Formula & Symmetry & Functional & D$_{calc}$ [g/cc] & Mean nearest-neighbor separation [Å] & Lattice parameter a [Å] & Lattice constant c [Å] & Mean Na-site bond distance (CN = 6) [Å] \\
\hline
rhombohedral BiNaTe$_{2}$ & R$\bar{3}$m, no. 166 & DFT (r2SCAN) & 6.125 & 3.183 & 4.483 & 22.76 & 3.264 \\